CH2CCH adsorbed on Ru(0001) by r2SCAN+rVV10//rev-vdW-DF2 (remark: the same calculation in rev-vdW-DF2 missed its lab check) → formation energy referenced to gas-phase CH4 and H2 2.48 eV
Mo(cyclo[C(CHCH3)CHCHCHCHCH])(PhEt) adsorbed on Mo(110), PhEt: ethylbenzene by r2SCAN+rVV10//rev-vdW-DF2 (remark: the same calculation in rev-vdW-DF2 missed its lab check) → formation energy, ΔE_form, using solid Mo, CH4 gas and H2 gas as references 12.92 eV
a-InGaZnO (In:Ga:Zn = 1:4:1) with one O atom replaced by N, at an O site with original Ga–O bond lengths of 1.81, 1.93 and 1.94 Å, E_F at the CBM, referenced to ½N2 and ½O2 by HSE06 (relaxed in HSE06) (remark: a learned potential made the glass; not checked against measurements, and a related check on crystals missed; one site in one model) → ΔE_f (charge +1) 5.78 eV, ΔE_f (charge 0) 4.67 eV
interstitial O in amorphous InGaZnO4 (cooled at 270 K/ps), at a site where it rests at charge 0 as a peroxide ion, with O bonded to Zn at 2.00 Å, In at 2.07 Å, Ga at 2.30 Å, and O bonded to Ga at 1.95 Å, In at 2.31 Å, In at 2.56 Å, Fermi level at the conduction band minimum, against ½O2 by HSE06 (remark: a learned potential made the glass; not checked against measurements, and a related check on crystals missed; one site in one model; includes a lasting rearrangement of the glass) → ΔE_f (charge -2) -0.91 eV
cyclo-CH2CH2CHCHCH adsorbed on Rh(111) by RPBE//rev-vdW-DF2 (remark: the same calculation in rev-vdW-DF2 missed its lab check) → formation energy referenced to gas-phase CH4 and H2 5.57 eV
O adatom on the Al-terminated (110) surface of γ-TiAl by rev-vdW-DF2 (remark: this method missed its lab check) → formation energy referenced to gas-phase H2O and H2 -2.06 eV
IrCl adsorbed on Ir(111) with a precoverage of 7.8 CO nm⁻², lateral cell area: 1.03 nm² by r2SCAN+rVV10//rev-vdW-DF2 (remark: the same calculation in rev-vdW-DF2 missed its lab check on clean surfaces; the layer rearranges into a higher form than its reference, and a lower one may exist) → formation energy, ΔE_form, using solid Ir, HCl gas and H2 gas as references 0.63 eV, adsorption energy relative to that on the clean surface (positive = destabilized) 0.68 eV
O vacancy filled by one H in amorphous In-Ga-Zn oxide, In:Ga:Zn atomic ratio 2:3:1, site-averaged, E_F at the CBM, relative to ½O2 and ½H2 by HISS (remark: a learned potential made the glass; not checked against measurements) → ΔE_f (charge +1) 3.89 eV
CCHCHCHC on the Al-terminated (110) surface of Al3Ti by rev-vdW-DF2 (remark: this method missed its lab check) → formation energy referenced to gas-phase CH4 and H2 6.20 eV
SiCl2I on the Si-terminated (110) surface of Mo3Si by rev-vdW-DF2 (remark: this method missed its lab check) → E_form using HCl, SiH4, HI and H2 gases as references -4.01 eV